Calculated properties

crystal	symmetry	case	functional	remark	binding energy of the solute–vacancy pair (positive values mean binding) [eV]
NbC	Fm-3m	vacancy-mediated tin diffusion, on Nb's site, paired with a vacancy of Nb	PBEsol on r2SCAN geometries	not checked against measurements; the ideal crystal is unstable in this method	0.01